Calculated properties

Crystal  Case  Method  Remark  Standard Gibbs energy change (ΔG°, 25 °C) [kJ mol⁻¹]
aqueous conversion of [Al(C2H5NO2)(OH)(H2O)4]²⁺ (octahedral, singlet, ligand bound by 1 carboxyl O, protonated at amine N) to [Al(C2H4NO2)(H2O)4]²⁺ (octahedral, singlet, ligand bound by 1 amine N and 1 carboxyl O)  balanced by liquid water; ligand, in any protonation state: glycinate  r2SCAN-D4/SMD//B3LYP-D4 with no outer waters  not checked against measurements  6.5